PET-OMat-S (machine-learned potential) gives FeMo4CoAl6 (Amm2) (remark: without LO-TO splitting) a highest zone-center phonon of 413 cm⁻¹.
DFT (PBEsol) gives Ca3In2O5Se (P4/mmm) (remark: without LO-TO splitting) a highest zone-center phonon of 683 cm⁻¹.
DFT (PBEsol) predicts that La2AgAuSn4 (Amm2) (remark: without LO-TO splitting) has a highest zone-center phonon of 161 cm⁻¹.
DFT (PBEsol) gives Ga2B4As3Sb3 (P3m1) (remark: without LO-TO splitting) a highest zone-center phonon of 650 cm⁻¹.
HSE06 hybrid DFT predicts that Mg2Sc6O (Fm-3m) (remark: without LO-TO splitting) has a highest zone-center phonon of 346 cm⁻¹.
SevenNet-0 (machine-learned potential) predicts that Fe3Se4 (Fd-3m) (remark: not the ground state; without LO-TO splitting) has a highest zone-center phonon of 250 cm⁻¹.
MACE-MPA-0 (machine-learned potential) predicts that TiHf2VO8 (C222) (remark: without LO-TO splitting) has a highest zone-center phonon of 778 cm⁻¹.
MACE-MPA-0 (machine-learned potential) gives SrRu2Se6 (P-31m) (remark: without LO-TO splitting) a highest zone-center phonon of 187 cm⁻¹.
SevenNet-0 (machine-learned potential) gives Fe5Al2 (R-3m) (remark: without LO-TO splitting) a highest zone-center phonon of 373 cm⁻¹.
MACE-MPA-0+D3(BJ) (machine-learned potential) predicts that C21H12OSe2 (P2/c) (remark: doubtful: it relaxed to a cell whose proportions differ from the given one's by over 8%; without LO-TO splitting) has a highest zone-center phonon of 3144 cm⁻¹.
PET-OMat-S+D3(BJ) (machine-learned potential) gives In4Al2PAs5 (P3m1) (remark: without LO-TO splitting) a highest zone-center phonon of 423 cm⁻¹.
DFT (PBEsol) gives BaPbTeO6 (P312) (remark: without LO-TO splitting) a highest zone-center phonon of 650 cm⁻¹.
DFT (PBEsol) gives Na3SbSe4 (I-43m) (same cell size and shape as Na3SbS4) (remark: without LO-TO splitting) a highest zone-center phonon of 258 cm⁻¹.
SevenNet-0 (machine-learned potential) predicts that NbMoRu2Co4 (Cmmm) (remark: without LO-TO splitting) has a highest zone-center phonon of 229 cm⁻¹.
MACE-MPA-0 (machine-learned potential) predicts that HfNbSi4C6 (Cm) (remark: without LO-TO splitting) has a highest zone-center phonon of 585 cm⁻¹.
PET-OMat-S (machine-learned potential) gives Fe2CoPt (I4/mmm) (remark: without LO-TO splitting) a highest zone-center phonon of 241 cm⁻¹.
DFT (PBEsol) predicts that AgAlSiO4 (I-4) (remark: without LO-TO splitting) has a highest zone-center phonon of 955 cm⁻¹.
PET-MAD-S 1.6+D3(BJ) (machine-learned potential) predicts that AgCoO2 (R-3m) (remark: without LO-TO splitting) has a highest zone-center phonon of 572 cm⁻¹.
PET-OMat-S+D3(BJ) (machine-learned potential) gives ordered Hg0.8Cd0.2Se0.8Te0.2 (Imm2) (remark: without LO-TO splitting) a highest zone-center phonon of 175 cm⁻¹.
r2SCAN meta-GGA gives a 2D sheet of GeSeTe (remark: without LO-TO splitting) a highest zone-center phonon of 243 cm⁻¹.
MACE-MPA-0 (machine-learned potential) predicts that In5Ga2Sb7 (R3m) (remark: without LO-TO splitting) has a highest zone-center phonon of 191 cm⁻¹.
r2SCAN meta-GGA predicts that CsNa2AsSe4 (I-42m) (remark: without LO-TO splitting) has a highest zone-center phonon of 290 cm⁻¹.
r2SCAN+D3(BJ) predicts that C18H10Te4 (P-1) (under 3 GPa pressure) (remark: without LO-TO splitting) has a highest zone-center phonon of 3261 cm⁻¹.
PET-MAD-S 1.6 (machine-learned potential) gives ordered Ba0.5Sr0.5F (R-3m) (remark: without LO-TO splitting) a highest zone-center phonon of 282 cm⁻¹.